First-principles data

formula, functional, remark, result
a-Ge₁₀As₅Te₈₅, r2SCAN with HSE06's shift, "a learned potential made the glass; this method failed a lab check: Tauc gap, between like materials", calculated Tauc gap 0.631 eV
a-Ag₂₀Ga₅Si₂₅S₅₀, r2SCAN with HSE06's shift, a learned potential made the glass, refractive index at 1550 nm 2.543
amorphous B64Si19Al17 oxynitride with 5% N, r2SCAN+rVV10, a learned potential made the glass, density 2.090 g/cm³; Young's modulus 40.9 GPa; mean coordination of the cations 3.38; mean bond length 1.509 Å; formation energy -2.60 eV/atom
a-(SiO₂)₀.₆₇(B₂O₃)₀.₁₃₆(ZrO₂)₀.₁₉₃, r2SCAN+rVV10, a learned potential made the glass, density 2.627 g/cm³; Young's modulus 55.1 GPa; mean coordination of the cations 4.01; mean bond length 1.674 Å; formation energy -2.97 eV/atom
amorphous Mo₇₂Ni₂₈ alloy, r²SCAN, a learned potential made the glass, density 9.837 g/cm³; mean coordination 12.6; mean bond length 2.765 Å; formation energy 0.224 eV/atom
a-(TiO₂)₀.₇₁(PbO)₀.₂₉, r2SCAN+rVV10, a learned potential made the glass, density 5.601 g/cm³; Young's modulus 79.4 GPa; mean coordination of the cations 5.69; mean bond length 2.129 Å; formation energy -2.88 eV/atom
a-(ZrO₂)₀.₇₅(TiO₂)₀.₂₅, r²SCAN, a learned potential made the glass, static dielectric constant 25.9
a-(La₂O₃)₀.₂₇₄(TiO₂)₀.₄₈₄(BaO)₀.₂₄₂, r2SCAN+rVV10, a learned potential made the glass, density 5.248 g/cm³; Young's modulus 71.5 GPa; mean coordination of the cations 6.33; mean bond length 2.383 Å; formation energy -3.52 eV/atom
a-(In₂O₃)₀.₆(Ga₂O₃)₀.₂₆(Al₂O₃)₀.₁₄, r2SCAN with HSE06's shift, a learned potential made the glass, refractive index at 633 nm 2.005
amorphous Ti92Nb8 oxide, r2SCAN+rVV10, a learned potential made the glass, density 4.037 g/cm³; Young's modulus 112 GPa; mean coordination of the cations 5.64; mean bond length 1.941 Å; formation energy -3.25 eV/atom
a-(ZnO)₀.₄₅₄(SiO₂)₀.₃₀₉(WO₃)₀.₂₀₆(In₂O₃)₀.₀₃₁, r2SCAN+rVV10, a learned potential made the glass, density 4.888 g/cm³; Young's modulus 60.7 GPa; mean coordination of the cations 4.44; mean bond length 1.868 Å; formation energy -2.24 eV/atom
a-As₅Te₅₀Se₄₅, r2SCAN+rVV10, a learned potential made the glass, density 5.168 g/cm³; Young's modulus 17.1 GPa; mean coordination 2.20; mean bond length 2.612 Å; formation energy 0.0927 eV/atom